V4Ta2O9 in No. 150 | r²SCAN+U (remark: without LO-TO splitting) | highest-frequency Γ mode without LO–TO splitting: 737 1/cm
Pb3SbF9 in No. 129 | r²SCAN+rVV10 (remark: without LO-TO splitting) | highest-frequency Γ mode without LO–TO splitting: 499 1/cm
monoclinic Bi2O3 | r²SCANh (remark: without LO-TO splitting) | highest-frequency Γ mode without LO–TO splitting: 563 1/cm
CaSr3B8O16 in No. 32 | r²SCAN (remark: without LO-TO splitting) | highest-frequency Γ mode without LO–TO splitting: 1598 1/cm